DFT results

* Mn2N [P-31m]: DFT-r2SCAN E_f -0.35 eV per atom
* Ta3CoNi2Si3 [P3m1]: BLYP (remark: doubtful: it includes the strain energy of another functional's geometry) E_f -0.13 eV per atom
* Cr3Co7 [C2/m]: DFT-PBEsol E_f 0.02 eV per atom
* MnPdO4 [P2_1/c]: SOGGA11 (remark: doubtful: it includes the strain energy of another functional's geometry) E_f -0.60 eV per atom
* Cu2AuSn [P4/mmm]: DFT-PBEsol E_f -0.02 eV per atom
* Sc4Ir3 [R-3m]: SCAN+rVV10 (remark: doubtful: it includes the strain energy of another functional's geometry) E_f -1.05 eV per atom
* TiTaMo2O6 [R3]: DFT (LDA) (remark: doubtful: it includes the strain energy of another functional's geometry) E_f -2.61 eV per atom
* Sn3GeO [Cmcm]: DFT-r2SCAN E_f -0.08 eV per atom
* Be2PN3 [Cmc2_1]: DFT-PBEsol E_f -1.09 eV per atom
* CsCdN3O6 [R3]: DFT-PBEsol E_f -0.76 eV per atom
* Ba3CaPb2O9 [P-3m1]: BEEF-vdW (remark: doubtful: it includes the strain energy of another functional's geometry) E_f -1.87 eV per atom
* Fe2NiAlC [P4/mmm]: DFT-r2SCAN (remark: doubtful) E_f -0.08 eV per atom